Simulation summary

Task: estimate the DFT (PBEsol) result for HfTiNbN3 in P-3m1 (-1.5% uniaxial strain along [0001]).
Answer: density of electronic states g(E) within roughly 0.4 eV on either side of the Fermi level 0.393 states/eV per atom, E(ε) − E(0) 2.146 meV per atom and uniaxial stress (+ tensile, − compressive) -4.513 GPa

Q: What does DFT (PBE) give for the Ta-Nb-Ru compound TaNb2Ru9 in P4/mmm (-2.4% strain along the [110] axis, no transverse cell relaxation)?
A: The density of electronic states g(E) within roughly 0.4 eV on either side of the Fermi level is 1.087 states/eV per atom, the E(ε) − E(0) is 14.09 meV per atom and the uniaxial stress (+ tensile, − compressive) is -12.76 GPa.

Q: What does optB88-vdW give for NbHfSi2C4 in P3m1 (-0.75% uniaxial deformation along [0001])?
A: The density of electronic states g(E) within roughly 0.4 eV on either side of the Fermi level is 0.272 states/eV per atom, the E(ε) − E(0) is 0.572 meV per atom and the uniaxial stress (+ tensile, − compressive) is -1.867 GPa.

Task: estimate the DFT (r2SCAN) result for the Ti-W-Nb-Co compound TiW2NbCo8 in R3m.
Answer: density of electronic states g(E) within roughly 0.4 eV on either side of the Fermi level 1.123 states/eV per atom, degree of spin polarisation around E_F -14.88 % and highest spin moment of any atom 1.766 μ_B

Q: What does PBE+rVV10L give for Co3NiSi4 in P21 (+4.5% biaxial strain in the (100) plane, other dimensions held) (remark: doubtful: the average over energy may be far from the value at the Fermi level itself, and can even change the other way)?
A: The density of electronic states g(E) within roughly 0.4 eV on either side of the Fermi level is 0.430 states/eV per atom.

Task: estimate the revPBE result for monoclinic Nb6C5 (+2.4% strain along the [100] axis, no transverse cell relaxation).
Answer: density of electronic states g(E) within roughly 0.4 eV on either side of the Fermi level 0.362 states/eV per atom

Q: What does optB88-vdW give for molybdenum rhenium sulfide (Mo3ReS8) in Pmm2?
A: The density of electronic states g(E) within roughly 0.4 eV on either side of the Fermi level is 0.241 states/eV per atom.

Q: What does DFT (PBEsol) give for RuCo2Ni2Si10 in I4mm (-1.5% biaxial strain in the (001) plane)?
A: The density of electronic states g(E) within roughly 0.4 eV on either side of the Fermi level is 0.283 states/eV per atom, the E(ε) − E(0) is 3.362 meV per atom and the average in-plane stress (σ_xx + σ_yy)/2 (tensile > 0) is -2.760 GPa.

Q: What does DFT (PBE) give for the Ru-Cu-Al compound RuCuAl4 in P2_1/m (-3% uniaxial deformation along [001])?
A: The density of electronic states g(E) within roughly 0.4 eV on either side of the Fermi level is 0.404 states/eV per atom.

Q: What does DFT (PBEsol) give for ordered Hf0.5Zr0.5VSiGe in Pmm2 (-0.75% uniaxial deformation along [001])?
A: The density of electronic states g(E) within roughly 0.4 eV on either side of the Fermi level is 0.792 states/eV per atom and the uniaxial stress (+ tensile, − compressive) is -0.295 GPa.

Q: What does DFT (PBEsol) give for MnFePtCo in Pmmm (+0.5% biaxial strain in the (100) plane)?
A: The density of electronic states g(E) within roughly 0.4 eV on either side of the Fermi level is 1.148 states/eV per atom and the highest spin moment of any atom is 2.739 μ_B.

Q: What does r2SCAN+D3(BJ)+SOC give for Al3B5N8 in P3m1?
A: The density of electronic states g(E) within roughly 0.4 eV on either side of the Fermi level is 0.155 states/eV per atom.

Q: What does DFT (r2SCAN) give for titanium vanadium nitride (Ti4V3N7) in C2/m?
A: The density of electronic states g(E) within roughly 0.4 eV on either side of the Fermi level is 0.452 states/eV per atom.

Task: estimate the DFT (LDA) result for LiCo6P4 in P-6m2.
Answer: density of electronic states g(E) within roughly 0.4 eV on either side of the Fermi level 0.547 states/eV per atom

Q: What does DFT (r2SCAN) give for strontium zirconium molybdenum oxide (Sr3ZrMoO7) in I4mm (lattice fixed to that of Sr3TiMoO7)?
A: The density of electronic states g(E) within roughly 0.4 eV on either side of the Fermi level is 0.216 states/eV per atom.

Q: What does optB86b-vdW give for titanium molybdenum silicide (Ti3MoSi8) in C222?
A: The density of electronic states g(E) within roughly 0.4 eV on either side of the Fermi level is 0.350 states/eV per atom.